Computed values

reaction 2 Ni(tmeda)Cl2(g) + 4 SiHCl3(g) → Ni2Si(s) + 2 tmeda(g) + 3 SiCl4(g) + 4 HCl(g), tmeda: tetramethylethylenediamine
functional: ωB97M-V with measured sublimation enthalpies and rev-vdW-DF2's formation energy of the solid
remark: this method missed its lab check
reaction enthalpy at 298 K: 0.67 eV